{"compound": "Y6GeS5", "space_group": "C2/m, monoclinic", "method": "DFT-r2SCAN", "bare intraband plasma frequency ħω_p [eV]": 5.11, "lowest bare plasma energy over all polarisations [eV]": 5.01, "first (lowest) plasmon energy [eV]": 1.95, "width of the transparent region above the plasmon frequency [eV]": 0.00, "percentage of solar radiation absorbed by an opaque slab [%]": 42, "T_vis of a 10 nm film [%]": 69}
{"compound": "Sc4GeCl6", "space_group": "Pbam", "method": "r2SCAN+rVV10", "Sc 3d partial density of states at the Fermi level per eV per Sc atom": 0.91, "Ge 4s partial density of states at the Fermi level per eV per Ge atom": 0.001, "Ge 4p partial density of states at the Fermi level per eV per Ge atom": 0.038, "Cl 3p partial density of states at the Fermi level per eV per Cl atom": 0.038}
{"compound": "Ag2PS3", "space_group": "P2_1/c, monoclinic", "method": "r2SCAN + spin-orbit coupling", "spin splitting ΔEVB [meV]": 0.00, "linear spin-splitting coefficient for holes [eV Å]": 0.00, "spin splitting of the conduction band [meV]": 0.00, "SOC-induced spin-splitting parameter α (conduction band) [eV Å]": 0.00}
{"compound": "Sc5Ni4Pd", "space_group": "P4/mmm", "method": "DFT-r2SCAN", "bare intraband plasma frequency ħω_p [eV]": 5.99, "lowest bare plasma energy over all polarisations [eV]": 5.52, "first (lowest) plasmon energy [eV]": 12.74, "quasi-static Q_LSPR (−ε1/ε2) at 633 nm": 0.27, "percentage of solar radiation absorbed by an opaque slab [%]": 40, "T_vis of a 10 nm film [%]": 51}
{"compound": "C12H15N5O8", "space_group": "P-1, triclinic", "method": "r2SCAN+rVV10", "hole effective mass at 5° from the b axis [m0]": 4.1, "hole effective mass at 9° from the a axis [m0]": 11}
{"compound": "CaLa2HfP4", "space_group": "P2/m, monoclinic", "method": "DFT-r2SCAN", "absorption cross section per unit volume of a small sphere in water from 400 to 700 nm [μm²/μm³]": 12, "absorption cross section per unit volume of a small sphere in water from 700 to 1350 nm [μm²/μm³]": 5.0}
{"compound": "C7H5N3O", "space_group": "P2_1/c, monoclinic", "method": "r2SCAN+rVV10", "main component Vzz of the EFG tensor at O [×10²¹ V/m²]": 19.7, "asymmetry parameter η of the O EFG tensor": 0.21, "O quadrupolar coupling magnitude [MHz]": 12.2, "highest O NQR frequency [MHz]": 3.63}
{"compound": "NaPdTeO6", "space_group": "P-31c", "method": "DFT-r2SCAN", "palladium 4d occupation number per atom": 7.7, "centroid of the occupied Pd 4d PDOS (EF = 0) [eV]": -4.06, "tellurium 5s occupation number per atom": 0.7, "centroid of the occupied Te 5s PDOS (EF = 0) [eV]": -9.29, "tellurium 5p occupation number per atom": 1.2, "centroid of the occupied Te 5p PDOS (EF = 0) [eV]": -5.19}